DFT results

We ran DFT-r2SCAN on the (201) surface plane of orthorhombic Pt₅Ga₃ (Pbam) and found that its workfunction is 5.1 eV.